DFT results

BiFeGaMn (No. 31) by DFT-PBEsol -> lattice constant a 4.111 Å, lattice constant b 6.027 Å, lattice constant c 5.297 Å, density 9.854 g/cm³, mean distance to the nearest neighbour 2.545 Å, shortest distance between two atoms 2.446 Å